We ran PBE on trigonal La2Lu2O9Y2 (P3m1, trigonal) and found that its mean electron mass is 1.95 m_e.

When a 2D form of GeTe is calculated with r²SCAN (remark: without LO-TO splitting), the top optical phonon is 194 cm-1.

We ran CHGNet 0.3.0 (machine-learned potential) on rhombohedral MgNiO6Ti2 (R3, rhombohedral) and found that its elastic constant C44 is 52.82 GPa, its Poisson's ratio (Hill average) is 0.323, its longitudinal speed of sound in a polycrystal is 7.106 km/s, its transverse speed of sound in a polycrystal is 3.637 km/s and its elastic Debye temperature is 555.0 K.

We ran SCAN on Li6CS (P-6m2) and found that its volume is 12.1 Å³/atom.